Computed values

Formula & Space group & System & Method & Remark & Calculated band gap [eV] & experiment \\
\hline
W2GeP & P4mm & - & r2SCAN & - & 0.00 & - \\
BeAu$_{2}$GeO$_{4}$ & No. 82 & - & HISS+SOC & doubtful & 0.87 & - \\
MoMn2Al & Fm-3m & -4.5% biaxial strain in the (001) plane & PBEsol & - & 0.00 & - \\
BaSrPb & F-43m & - & PBEsol & doubtful: the gap is so narrow that the bands may be crossed or inverted & 0.05 & - \\
N4S5 & P21 & - & DD-RSH-CAM & - & 2.28 & - \\
Ti$_{3}$SnO$_{8}$ & No. 71 & - & r2SCAN & - & 2.21 & - \\
BaSrCa2Sb2O & I4mm & -1.2% biaxial strain in the (001) plane & WC & - & 0.57 & - \\
K$_{2}$CaCdBi$_{2}$ & No. 115 & - & mTASK & - & 1.58 & - \\
TiAlSi & No. 153 & - & rSCAN & - & 0.00 & - \\
hcp Ar & - & under an applied pressure of 4 GPa & HSE06+D3 & - & 10.87 & Ar (fcc, Fm-3m) at ambient pressure: band gap = 14.15 eV \\
ZrNiCuAl & No. 186 & - & HISS & - & 0.00 & - \\
TaNb$_{5}$ & No. 65 & - & HISS & - & 0.00 & - \\
Cd$_{4}$GeS$_{5}$ & No. 139 & - & HSE06 & - & 0.00 & - \\
CsErS$_{2}$ & No. 166 & ε$_{biax}$ = -1.2% in the (0001) plane & r2SCAN0 & - & 3.78 & - \\
Al5As4Sb & I-4m2 & - & PBEsol & - & 1.04 & - \\
cubic TiC & - & +1.5% [001] uniaxial strain & TM & - & 0.00 & - \\
La$_{2}$Se$_{2}$Po & No. 12 & - & r2SCAN & - & 1.85 & - \\
Li$_{2}$ZrF$_{6}$ & No. 162 & - & QSGW & - & 13.13 & - \\
SrAg$_{2}$Zn & No. 166 & - & HSE06 & - & 0.00 & - \\
CuSn & No. 11 & - & r2SCAN+rVV10 & - & 0.00 & - \\
ordered Zr$_{0.5}$Ti$_{0.5}$AgCuIn & No. 115 & - & LDA & - & 0.00 & - \\
Au2Al & I4/mcm & on the lattice of Au2In & HSE06 & - & 0.00 & unstrained Au2Al (phase not stated): band gap = 0 eV (metallic, no gap) \\
SnO & P63mc & - & DD-RSH-CAM & - & 2.07 & SnO (P4/nmm): band gap = 0.7 eV (indirect, optical absorption) \\
In$_{2}$GaN$_{3}$ & No. 36 & - & LDA & - & 0.19 & - \\